formula & space group & system & functional & remark & electron work function [eV] & measured \\
\hline
ReNbSi (10-10) & P-62m & 17.7-Å-thick slab & DFT-r2SCAN & - & 4.49 & - \\
Cr3GeN & P-421m & (100) surface, 10.6 Å film & DFT-PBE & doubtful & 3.76 & - \\
FeCoAs2 & Pmn21 & (100) surface, 6.8 Å film & DFT-PBEsol & doubtful & 4.84 & - \\
Pd & - & (111) film, about 11 Å thick & DFT-PBEsol & - & 5.34 & - \\
MoW2Si6 (001) & C222 & 19.8-Å-thick slab & DFT-PBE & - & 4.26 & - \\
NiIrGe2 (100) & Pmn2_1 & 5.4-Å-thick slab & DFT-r2SCAN & - & 4.75 & - \\
ZnCa2N2 (100) & I4/mmm & 8.9-Å-thick slab & DFT-r2SCAN & - & 3.40 & - \\
Fe3Re & - & (0001) thin film, film thickness ca. 10 Å, {0001} surface in the underlying hexagonal setting, Ir substitution at the outermost Fe positions & DFT-PBE & doubtful & 5.31 & - \\
PtSeTe & P-3m1 & (10-10) surface, 10.2 Å film & DFT-PBE & - & 4.90 & - \\
1T'-TaTe2 & C2/m & ultrathin sheet, 2-layer & rev-vdW-DF2 & - & 4.97 & - \\
ferrite (Fe) & - & (111) surface, 4.9-Å-thick slab & DFT-PBE & - & 3.92 & work function 4.3 eV (single crystal, (111) face) \\
Ti4ZrN5 (100) & C2/m & 8.8-Å-thick slab & DFT-PBEsol & - & 3.85 & - \\